Compound, Symmetry, System, Functional, Result
MoSSe, Pnma, -, r2SCAN+D3(BJ), unit-cell edge length a 12.82 Å; lattice parameter b 3.233 Å; cell length c 5.591 Å; ρ_calc 5.931 g/cc; mean NN distance 2.440 Å; average spacing between adjacent layers 6.410 Å
PdPtSi2, Pmc21, "Sn substitutional on Si (next to 2 Pd, 4 Pt and 2 Si), under +2.4% of biaxial strain in the (010) plane (on the ordered crystal's own axes), 25% Sn", DFT (PBE), unit-cell edge length a 3.642 Å; lattice parameter b 6.303 Å; cell length c 5.759 Å; average nearest-neighbor distance at the 8-coordinate dopant site 2.808 Å; volume change per atom 6.041 %
Ti2ZrHfO8, Pmm2, -, DFT (PBE), unit-cell edge length a 3.906 Å; lattice parameter b 3.926 Å; cell length c 10.22 Å
Zn2SeTe, R3m, "Cl substitutional on Se, 1 in 7", DFT (PBEsol), unit-cell edge length a 4.193 Å; cell length c 20.18 Å; average nearest-neighbor distance at the 4-coordinate dopant site 2.656 Å; volume change per atom 1.808 %